Crystal  Space group  Case  Theory  Remark  Defect formation enthalpy ΔHf [eV]
triclinic Zr2TiPdNi3As4  #1  neutral H interstitial defect (H_i), relative to the pure elements, supercell of 33 atoms  DFT (PBEsol)  -  0.4
tetragonal Y3TaPt12  #123  neutral Ta on the Y site (Ta_Y) (site 2 of 2), relative to the pure elements, supercell of 32 atoms  hybrid DFT (HSE06)  doubtful: it includes the strain energy of another functional's geometry  1.2
monoclinic Ti5InBi2  #15  neutral Bi vacancy (V_Bi), relative to the pure elements, supercell of 32 atoms  DFT (r2SCAN)  -  1.8
monoclinic ordered FeTe1.5Se0.5  #6  neutral Se on the Te site (Se_Te) (site 2 of 3), relative to the pure elements, supercell of 24 atoms  DFT (r2SCAN)  -  -0.3
trigonal ordered In0.25Ga0.25Al0.5N  #156  neutral In vacancy (V_In) (site 2 of 2), relative to the pure elements, supercell of 48 atoms  DFT (r2SCAN)  -  5.5
TiZr2TaSe8  C2/m  neutral Se vacancy (site 3 of 4), 24-atom cell, from the pure elements  PET-OMat-S (machine-learned potential)  doubtful: it includes the strain energy of another functional's geometry  2.5
trigonal Sc3AgAl3Ge2  #157  neutral Al on the Sc site (Al_Sc), relative to the pure elements, supercell of 27 atoms  AM05  doubtful: it includes the strain energy of another functional's geometry  2.1
triclinic Pd8InAl2  #2  neutral Pd vacancy (V_Pd) (next to 3 Al, 1 In and 9 Pd), relative to the pure elements, supercell of 33 atoms  PET-MAD-S 1.6 (machine-learned potential)  -  1.5
monoclinic Hf2Zr5NbN8  #10  neutral N vacancy (V_N) (next to 2 Hf and 4 Zr), relative to the pure elements, supercell of 32 atoms  hybrid DFT (HSE06)  doubtful: it includes the strain energy of another functional's geometry  3.3
monoclinic TiWAl6  #12  neutral N interstitial defect (N_i), relative to the pure elements, supercell of 24 atoms  rev-vdW-DF2  doubtful: it includes the strain energy of another functional's geometry  -0.1
monoclinic ordered Hg0.2Zn0.8S0.4Te0.6  #8  neutral Hg on the Zn site (Hg_Zn) (site 2 of 4), relative to the pure elements, supercell of 30 atoms  PET-MAD-S 1.6+D3(BJ) (machine-learned potential)  -  1.1
FePt4Ni3  I4/mmm  neutral Fe vacancy, 32-atom cell, from the pure elements  SevenNet-0 (machine-learned potential)  -  0.7
tetragonal ScHfGa6  #123  neutral Ga vacancy (V_Ga) (next to 8 Ga and 4 Sc), relative to the pure elements, supercell of 32 atoms  DFT (PBEsol)  doubtful  0.8
LaZrGe  I4/mmm  neutral Zr vacancy, 30-atom cell, from the pure elements  PET-OMAD-S (machine-learned potential)  -  1.7
Au3VSe4  P-43m  neutral Au vacancy, 32-atom cell, from the pure elements  DFT (PBEsol)  -  -0.1
H2Cd2O3  -  neutral O vacancy (V_O) (6-fold site) in a sheet, relative to the pure elements, supercell of 28 atoms  r2SCAN+D4  -  3.6